PBE run on LaHfFe4Si4 in C2/m finished: mean Hf-site bond distance (CN = 16) = 3.048 Å
PBE run on MoWV2Hf2 in C2/m finished: mean Hf-site bond distance (CN = 16) = 3.124 Å